PBEsol predicts that Ga2SSe2 (I41md) has an average volume per atom of 27 Å^3/atom.